Calculated properties

1. gold, In(Au): RPBE (remark: the same calculation in PBEsol missed its lab check) principal value of the isotropic elastic dipole tensor, P (positive = expansive) 2.8 eV
2. beta-carborundum, Ti(Si), minimum-energy configuration at every charge state: DD-r²SCAN (remark: not checked against measurements) isotropic elastic dipole in charge state 0 (positive for lattice expansion) 7.8 eV
3. zinc-blende GeSi [F-43m], Ru(Si), chemically ordered alloy, most stable configuration at every charge state: r²SCAN (remark: the same atoms are lower as another defect; not checked against measurements) isotropic elastic dipole in charge state 0 (positive for lattice expansion) -0.4 eV
4. rock-salt zirconium mononitride, V(N): RPBE (remark: not checked against measurements) principal value of the isotropic elastic dipole tensor, P (positive = expansive) 0.5 eV
5. elemental silicon, F(i), lowest-energy state along the hop path: HSE (remark: the same calculation in r2SCAN missed its lab check) principal value of the isotropic elastic dipole tensor, P, for q = -1 and E_F = E_VBM (positive = expansive) 3.3 eV
6. platinum, Hf(Pt): RPBE (remark: the same calculation in PBEsol missed its lab check) principal value of the isotropic elastic dipole tensor, P (positive = expansive) 5.5 eV
7. alpha-cobalt metal, P(Co): GGA-PBEsol (remark: the same calculation in RPBE missed its lab check) principal value of the isotropic elastic dipole tensor, P (positive = expansive) -2.2 eV
8. cubic nickel disilicide [Fm-3m], Sn(Ni): r²SCAN (remark: not checked against measurements) principal value of the isotropic elastic dipole tensor, P (positive = expansive) 28.3 eV